| crystal | system | method | remark | result |
|---|---|---|---|---|
| amorphous In-Ga-Zn-O (In:Ga:Zn = 5:1:6) | In atom (bonded to 4 O and 1 H; to 5 O without the defect; 1.88 Å from the defect) at an O vacancy holding one H (charge -1; as H on metal; the missing O was bonded to 3 In and 1 Zn; nearest metals Zn at 1.7 Å, In at 1.9 Å, In at 2.7 Å, Zn at 3.1 Å and In at 3.2 Å) | HSE06 on r2SCAN geometries | such values missed their lab check, which had only other elements; a learned potential made the glass; metals trap two of the electrons, and in HSE06 such forms are almost never as stable as charge +1 | ¹¹⁵In C_Q 237 MHz |
| amorphous In-Ga-O with In:Ga = 1:5 | In atom (bonded to 6 O at 2.07 to 2.55 Å), melt-quench model no. 5, without defects | DFT-r2SCAN | such values missed their lab check, which had only other elements; a learned potential made the glass | ¹¹⁵In C_Q -256 MHz; electric field gradient asymmetry parameter 0.73 |